First-principles data

Sb₂Se₂Te (R3m, #160), -2.4% uniaxial strain along [1-100] / r2SCAN+D3(BJ) / calculated bandgap energy: 0.51 eV
Ta2Nb4C3 (P-3m1) / r2SCAN / calculated bandgap energy: 0.00 eV
YSc5WO12 (P1), +1% biaxial strain in the (001) plane / HSE06 / calculated bandgap energy: 4.67 eV
YBS3 (C2/m), +0.75% biaxial strain in the (001) plane / DD-RSH-CAM / calculated bandgap energy: 2.59 eV
CdZnS₂ (P4̄m2, #115), at 1 GPa / WC / calculated bandgap energy: 1.31 eV
Sn₆SSeTe₄ (P3m1, #156) / HSE06 / calculated bandgap energy: 0.40 eV
RbF₂ (I4/mmm, #139), on the lattice of CsF2 / MS1 / calculated bandgap energy: 0.00 eV
YInSc₂Al₂N₆ (Cm, #8), +4.5% shear strain between [001] and [010] / DD-RSH-CAM / calculated bandgap energy: 2.40 eV